| Formula | System | Theory | Remark | Result |
|---|---|---|---|---|
| amorphous oxide with a metal composition of In:Ga:Zn = 2:1:3 | O atom (bonded to 2 In and 2 Zn at 1.97 to 2.26 Å), defect-free quenched configuration #5 | LAK on r²SCAN geometries | such values missed their lab check; a learned potential made the glass | ¹⁷O quadrupole coupling constant (C_Q) 1.94 MHz |
| scission of surface-bound Ti(CH3)Cl3 into surface-bound TiCl3 and CH3 on the Si/Ti termination of Ti5Si3(0001) | - | harmonic transition-state theory on optB88-vdW//rev-vdW-DF2 | the same calculation in rev-vdW-DF2 missed its lab check on barriers; a stray imaginary mode, so a lower structure may lie near; the program warned about an electronic state; it probably has a faster way to split | log10 of the reaction probability per gas-surface collision at 300 °C 0.0 |